DFT results

Calculations on Ti(0001) (P6_3/mmc)/Ca3BiN(100) (Pm-3m), lattice match 2 with r2SCAN+rVV10 with HSE06 band edges (remark: this method failed a lab check: a barrier's change between two metals on one substrate) yield an electron injection barrier of 0.302 eV.

With r2SCAN+rVV10 with HSE06 band edges, we obtain for MoC(10-10) (P-6m2)/PbZrO3(001) (Pbam) (remark: this method failed a lab check: a barrier's change between two metals on one substrate) an electron injection barrier of 1.48 eV and a hole injection barrier of 2.05 eV.

Calculations on Fm-3m Ir(111) on P63/mmc WS2(0001) with r2SCAN+rVV10 with HSE06 band edges (remark: this method failed a lab check: a barrier's change between two metals on one substrate) yield an electron injection barrier of 0.723 eV and a hole injection barrier of 0.781 eV.

With r2SCAN+rVV10 with HSE06 band edges, we obtain for TiAl3(101) (I4/mmm)/K2PtS2(011) (Immm) (remark: this method failed a lab check: a barrier's change between two metals on one substrate) an electron injection barrier of 0.467 eV and a hole injection barrier of 1.94 eV.